Calculated properties

Crystal, Space group, System, Method, Result
WC-type VC, -, +2% (0001) biaxial strain, GGA-PBEsol, strain along the (0001) plane normal -0.988 %
Ru-Pt-Ni compound Ru₂PtNi, P-6m2, -, PET-OMat-S (machine-learned potential), bulk elastic modulus 263 GPa